We ran r²SCAN molecular dynamics on one impact of a neutral 15 eV Ar atom on bare p(2×2)-reconstructed Si0.5Ge0.5(100) surface with buckled dimers (θ = 0°, impact point 0.1 Å from the centre of the largest gap among the topmost atoms, trajectory 0.51 Å from Ge 2.9 Å beneath the top and 1.52 Å from Ge 4.3 Å beneath the top, T = 0 K) (remark: not checked against measurements; one trajectory, not a mean) and found that its number of the slab's bonds left broken is 0.00.
We ran r²SCAN molecular dynamics on one impact of a neutral 15 eV Ar atom on W(110) with 14.2 nm⁻² of F added to the clean surface (0° incidence, targeted 0.1 Å from the highest atom, which is F, passing 0.08 Å from F 1.6 Å over the top and 1.37 Å from W level with the top, 0 K slab) (remark: not checked against measurements; one trajectory, not a mean) and found that its number of the slab's bonds left broken is 0.00.
When one impact of a neutral 25 eV H atom on bare a-Al2O3 (along the surface normal, targeted 0.1 Å off the highest Al atom, path 0.10 Å from Al (0.5 Å below the top) and 1.69 Å from O (at the top), 0 K slab) is calculated with r²SCAN molecular dynamics (remark: not checked against measurements; one trajectory, not a mean; a learned potential made the glass), the number of the slab's bonds left broken is 0.00.
When one impact of a neutral 50 eV Ar atom on Si(100)-(2×1), with one Br on each dimer atom (incident at 30° from the normal, on a line that passes 1.79 Å from Br 2.1 Å above the top and 1.40 Å from Si at the top, slab at 0 K) is calculated with r²SCAN molecular dynamics (remark: not checked against measurements; one trajectory, not a mean), the number of the slab's bonds left broken (between the atoms that remain, after relaxing) is 0.00.
When one impact of a neutral 35 eV Ar atom on clean (100) surface of TiN (incident along the surface normal, impact point 0.1 Å from the centre of the widest gap among the topmost atoms, path 1.40 Å from one top N and 1.58 Å from another top N, substrate at 0 K) is calculated with RPBE molecular dynamics (remark: not checked against measurements; one trajectory, not a mean), the number of the slab's bonds left broken is 0.00.